MnFeSb (Pnma, #62) by r2SCAN -> zz component of the Sb electric-field-gradient tensor in its principal axis system -5.29 ×10²¹ V/m², (Vxx − Vyy)/Vzz at the Sb site 0.66, Sb NQCC (absolute value) 69.5 MHz, highest nuclear quadrupole resonance frequency of antimony 19.4 MHz
Ni3SiB (C2/m, #12) by r2SCAN -> ρλ product along the least favorable axis 31.2 ×10⁻¹⁶ Ω m²
K5AuO2I2 (Pbam, #55) by r²SCAN+rVV10 shifted to the HSE06 gap -> photon energy hν at the 1 per micron onset of direct absorption 3.83 eV, calculated blueshift of the absorption onset from the bandgap 0.37 eV, photon energy hν at the 10 per micron onset of direct absorption 4.54 eV, α_dir(589 nm) 0.00 per μm, η_max of an ideal 0.5 μm thick solar cell (direct transitions only) 0.4 %
Ca2PbBr6 (C2/m) by r²SCAN with spin–orbit coupling -> VB spin splitting 0.00 meV, α (VB spin splitting) 0.00 eV Å, spin splitting of the conduction band 0.00 meV, conduction band spin splitting parameter αc 0.00 eV Å
Au4Sb2Te3 (C2/m, #12) by r²SCAN+rVV10 -> cell volume per atom 24 Å³/atom
NiRh2InC (P4/mmm) by r2SCAN (remark: metallic, and in good metals electrons carry most of the heat) -> Pugh's ratio B/G 3.51, longitudinal sound velocity 5.53 km/s, transverse wave speed cT 2.51 km/s, average acoustic velocity 2.83 km/s, Debye temperature (ΘD) 360 K, κL,min 1.1 W/(m·K)
HfZrTa2Sn2 (I4mm) by r2SCAN -> reflectance (λ = 450 nm) 48 %, reflectance (λ = 550 nm) 49 %, reflectance (λ = 633 nm) 54 %, reflectance (λ = 650 nm) 54 %
C24H24N6O8S2Zn (P-1, #2) by r²SCAN+rVV10 -> hole effective mass at 15° from [101] 1.4 m0, hole effective mass at 27° from [1−10] 3.4 m0, hole effective mass at 21° from [110] 8.1 m0